Simulation summary

At the DFT (PBEsol) level, Fe substituting for Si in B20 CoSi [P213] (1 in 16) (remark: doubtful: the moment doesn't fit the electron count, so bands are partly filled on this k-mesh) shows a total spin moment per cell of 4.671 Bohr magnetons and a highest spin magnetic moment among all atomic sites of 2.797 Bohr magnetons.